HSE06 run on (010)-oriented monoclinic InCdLiSe3 surface [Cm], slab thickness = 4.2 Å finished: surface energy per unit area = 0.28 J m-2
BEEF-vdW run on (100)-oriented tetragonal Ag5F4Br surface [I4/m], slab thickness = 7.8 Å (remark: doubtful: it includes the strain energy of another functional's geometry) finished: surface energy per unit area = 0.28 J m-2